First-principles data

GGA-PBEsol gives Mg2HfSiO6 (R3) a formation enthalpy of -2.96 eV/atom.